Computed values

Q: What does rev-vdW-DF2 give for the band of the umbrella of CH3 bonded to N (2 modes per cell) at the reacting site before the step (O)2Hf(NEtMe)2* + H2O → (O)2Hf(NEtMe)(OH)* + HNEtMe (earlier: Hf(NEtMe)4 binds at O-H and loses NEtMe as HNEtMe, then the grafted group loses NEtMe as HNEtMe to another O-H) on OH-terminated amorphous SiO2 (4.1 OH nm⁻²) (1.5 nm² surface cell) (remark: not checked against measurements; one small patch, and a learned potential made the glass)?
A: The absolute IR intensity A per cell (E-field perpendicular to the surface) is 1.0 km/mol.